Computed values

| Compound | Symmetry | Theory | Result | expt. |
|---|---|---|---|---|
| Cs2PtI4 | P4/mmm, no. 123 | r2SCAN+rVV10 | theoretical density 4.72 g cm⁻³; formation energy with respect to competing phases 72 meV/atom; E_coh 2.99 eV per atom | - |
| Y2MnCo3 | R-3m, no. 166 | r2SCAN meta-GGA | theoretical density 6.95 g cm⁻³; E_coh 4.37 eV per atom; N(EF) 0.78 per eV per atom | - |
| Ca3Fe2O5Br2 | Imm2, no. 44 | r2SCAN+U | theoretical density 4.04 g cm⁻³; formation energy with respect to competing phases 9 meV/atom | - |
| LiScTiO4 | Imma, no. 74 | r2SCAN+U | theoretical density 3.43 g cm⁻³; formation energy with respect to competing phases 43 meV/atom | - |
| TaNF | P21/c | r2SCAN meta-GGA | theoretical density 9.56 g cm⁻³; formation energy with respect to competing phases 203 meV/atom; E_coh 6.52 eV per atom | - |
| Nb2V4ZnAl | Pmmm, no. 47 | r2SCAN meta-GGA | theoretical density 6.49 g cm⁻³; E_coh 4.65 eV per atom; N(EF) 0.66 per eV per atom | - |
| Mn2MoGe | I4/mmm, no. 139 | r2SCAN meta-GGA | theoretical density 8.11 g cm⁻³; E_coh 4.04 eV per atom; N(EF) 0.506 per eV per atom | - |
| barium disilicate (BaSi2O5) | Cmc2_1, no. 36 | GGA-PBE | theoretical density 3.11 g cm⁻³; formation energy with respect to competing phases 62 meV/atom; E_coh 6.19 eV per atom | BaSi2O5 (orthorhombic, Pnma): density = 3.7 g/cm³ (298 K) |